Simulation summary

At the MS0 level, Re$_{Mo}$ in Cr3Si-type Mo$_3$Al (substituted fraction x = 1/24) (remark: doubtful: it includes the strain energy of another functional's geometry) shows a substitutional energy of 0.06 eV.